Calculated properties

ZnRuCrNb in F-43m
functional: DFT-r2SCAN
reflectance trough wavelength: 540 nm
reflectance at the dip minimum: 50 %